Computed values

With DFT (LDA), we obtain for La₂Fe₃MoC₄ (space group C222) a computed bandgap energy of 0.00 eV.
With DFT-PBEsol, we obtain for LaAuAl (space group P6̄2m) (remark: without LO-TO splitting) a highest-frequency Γ mode without LO–TO splitting of 262 cm^-1.
Calculations on Ba₂Sr₂Cu (space group P4/mmm) with DFT-PBEsol yield a formation energy of 0.03 eV atom⁻¹.
Calculations on Hf₂TiTe₆ (space group P3̄m1) (biaxial ε∥ = +2%, (0001) plane) with r2SCAN+D3(BJ) yield a lattice strain perpendicular to the (0001) planes of -1.338 %.